First-principles data

Task: estimate the SevenNet-l3i5 (machine-learned potential) result for Fe3CoPdNi (Cm) (ε_[001] = -1.2%, uniaxial).
Answer: V/N 12.2 Å3/atom

Q: What does LAK give for PtTa4C4Sn (P3m1)?
A: The DOS within ~0.2 eV of E_F is 0.556 states/eV per atom.